When diffusion of chlorine along a Σ7 (321)[-111] symmetrical tilt grain boundary in face-centered cubic copper is calculated with r2SCAN (remark: this method missed its lab check; may depend on the cell's width), the activation energy difference relative to bulk diffusion, along the easiest direction is -0.46 eV and the effective boundary activation energy with segregation, Q_gb + E_seg, minus the bulk activation energy (lowest-Q direction) is -1.52 eV.